First-principles data

| compound | space group | theory | electrical resistivity at 300 K [uOhm cm] | lab value |
|---|---|---|---|---|
| scandium germanide (ScGe) | Cmcm | DFT-r2SCAN | 21.8 | - |
| calcium nickel germanide (CaNi$_2$Ge$_2$) | I4/mmm | DFT-PBEsol | 17.2 | - |
| CaF2-type CoSi$_2$ | - | DFT-r2SCAN | 9.0 | resistivity 17.25 μΩ cm |